Simulation summary

## Pt2SSe (P-4m2), neutral Pt vacancy, 32-atom cell, from the pure elements
MACE-MPA-0 (machine-learned potential) results
formation enthalpy: 0.76 eV